Q: What does r²SCAN with spin–orbit coupling give for Ca2MgBiN (P4/mmm) (remark: The undoped crystal's own electrons and holes change the coefficient by 10 μV/K or more up to 10²⁰ per cm³ at 300 K, up to 10²⁰ at 600 K and up to 10²⁰ at 900 K, and the second set's often at heavier doping and lower temperature too. Those values hang on the overlap, and on giving electrons and holes the same relaxation time. r2SCAN can close a real gap. HSE06 gives these bands no gap)?
A: The Seebeck tensor component S_aa at 300 K without doping is -7 μV K⁻¹, the Seebeck tensor component S_aa at 600 K without doping is -33 μV K⁻¹, the Seebeck tensor component S_aa at 900 K without doping is -56 μV K⁻¹, the intrinsic Seebeck coefficient along the c axis at 300 K is 60 μV K⁻¹, the intrinsic Seebeck coefficient along the c axis at 600 K is 65 μV K⁻¹ and the intrinsic Seebeck coefficient along the c axis at 900 K is 68 μV K⁻¹.

Q: What does r²SCAN give for tetragonal TiGeO₄ (I4̄m2, tetragonal) (at 300 K)?
A: The κ_L is 21 W m-1 K-1, the isotope-pure lattice thermal conductivity (LTC) is 22 W m-1 K-1, the κ_L at 100 nm grain size is 12 W m-1 K-1, the lattice thermal diffusivity (D_lat) is 8.0 mm²/s, the heat capacity at constant volume (C_v) is 2.67 MJ/(m³ K) and the specific-heat-weighted anharmonic phonon linewidth in percent of frequency is 1.5.

Task: estimate the r²SCAN+rVV10 result for tetragonal Sr₄BiSbO (I4mm, tetragonal) (at 300 K).
Answer: frequency at 50% cumulative lattice thermal conductivity 39 cm-1 and frequency at 90% cumulative lattice thermal conductivity 155 cm-1

Q: What does r²SCAN give for hexagonal ScPtIn (P6̄2m, hexagonal)?
A: The average on-site force constant of Sc is 80 N/m, the average on-site force constant of Pt is 116 N/m and the average on-site force constant of In is 136 N/m.

Task: estimate the r²SCAN result for rhombohedral magnesium sulfide (R3m, rhombohedral) (at 600 K).
Answer: κ_L 15 W m-1 K-1, isotope-pure lattice thermal conductivity (LTC) 15 W m-1 K-1, κ_L at 100 nm grain size 9.8 W m-1 K-1, lattice thermal diffusivity (D_lat) 8.4 mm²/s, heat capacity at constant volume (C_v) 1.76 MJ/(m³ K) and specific-heat-weighted anharmonic phonon linewidth in percent of frequency 1.9

Task: estimate the r²SCAN result for cubic Mg₆GaO₈ (Fm3̄m, cubic).
Answer: mean phonon frequency ⟨ω⟩ for Mg atoms 324 cm-1, mean phonon frequency ⟨ω⟩ for Ga atoms 216 cm-1 and mean phonon frequency ⟨ω⟩ for O atoms 430 cm-1

Q: What does r²SCAN give for monoclinic LiH₃As₂O₇ (C2/m, monoclinic)?
A: The high-frequency relative permittivity is 2.73, the ionic contribution to the dielectric constant is 3.28, the refractive index n is 1.65, the birefringence is 0.050, the normal-incidence reflectivity from ε_∞ is 0.060 and the electronic contribution to the polarizability is 11.6 Å³ per formula unit.

Task: estimate the r²SCAN result for monoclinic thallium chromate (C2/m, monoclinic).
Answer: root mean square displacement (RMSD) of O along the crystallographic a axis at 298 K 0.188 Å, u_rms(O) along b at 298 K 0.184 Å and O c-axis RMS displacement at 298 K 0.193 Å

Q: What does r²SCAN with spin–orbit coupling give for orthorhombic SrAg₂GeSe₄ (I222, orthorhombic) (remark: The undoped crystal's own electrons and holes change the coefficient by 10 μV/K or more up to 10¹⁹ per cm³ at 600 K and up to 10¹⁹ at 900 K, and the second set's often at heavier doping and lower temperature too. Those values hang on the gap, and on giving electrons and holes the same relaxation time. r2SCAN usually makes a gap too narrow. HSE06 gives these bands a gap of 0.73 eV)?
A: The Seebeck tensor component S_aa at 300 K without doping is 86 μV K⁻¹, the Seebeck tensor component S_aa at 600 K without doping is 21 μV K⁻¹, the Seebeck tensor component S_aa at 900 K without doping is 5 μV K⁻¹, the intrinsic Seebeck coefficient along the b axis at 300 K is 121 μV K⁻¹, the intrinsic Seebeck coefficient along the b axis at 600 K is 63 μV K⁻¹ and the intrinsic Seebeck coefficient along the b axis at 900 K is 55 μV K⁻¹.

Q: What does r²SCAN give for Nb10Si6C (P-31m)?
A: The (s11 + s12) at T = 0 K is 2.15 1/TPa, the 0 K compliance matrix element S13 is -0.65 1/TPa and the 0 K compliance matrix element S33 is 3.11 1/TPa.

Task: estimate the r²SCAN with spin–orbit coupling result for holes in orthorhombic SrBr₂·H₂O (Pnma, orthorhombic).
Answer: max. power factor/τ (T = 300 K) 4.7 ×10¹⁰ W/(m K² s), max. power factor/τ (T = 600 K) 10 ×10¹⁰ W/(m K² s) and max. power factor/τ (T = 900 K) 15 ×10¹⁰ W/(m K² s)

Q: What does r²SCAN+rVV10 give for triclinic AuSeO₃ (P1̄, triclinic)?
A: The atomic volume is 15.2 Å³/atom.